Simulation summary

ordered Mg₀.₄Zn₀.₆S (R3m, #160), Br_S (site 5 of 5), 20% Br doping; DFT-PBEsol; calculated largest gap near E_F 1.312 eV; calculated HOMO-LUMO gap 0.000 eV
InN₂Y (P4/nmm, #129), Sn_In, on 1 of 8 sublattice sites; DFT-PBEsol (remark: doubtful); calculated largest gap near E_F 0.553 eV